First-principles data

r²SCAN predicts that tetragonal ordered Sc0.5In0.5N [P4/mmm, no. 123] (remark: doubtful: it includes the strain energy of another functional's geometry) has a ΔEf of -1.02 eV atom⁻¹.

GGA-PBE gives GeSe2 [Fdd2] a ΔEf of -0.27 eV atom⁻¹. Measurements on GeSe2 (phase not stated) find a formation enthalpy of -90 kJ/mol (298 K).

PET-OMat-S (machine-learned potential) predicts that orthorhombic ordered Ge0.7Sn0.2Si0.1 [Imm2, no. 44] has a ΔEf of 0.05 eV atom⁻¹.

r2SCAN+rVV10 gives HfTiSn2S5Se3 [Pm] (remark: doubtful: it includes the strain energy of another functional's geometry) a ΔEf of -1.02 eV atom⁻¹.

LDA predicts that monoclinic ordered Zn0.5Hg0.5B2CSi [Pm, no. 6] has a ΔEf of 0.46 eV atom⁻¹.

PBE+D3(BJ) predicts that NbWSe4 [C2/m] has a ΔEf of -0.70 eV atom⁻¹.

r2SCAN+rVV10 gives Se3S5 [I4/mmm] (remark: doubtful: it includes the strain energy of another functional's geometry) a ΔEf of 0.39 eV atom⁻¹.

GGA-PBE gives monoclinic ordered Ga0.6Al0.4As [Cm, no. 8] a ΔEf of -0.42 eV atom⁻¹.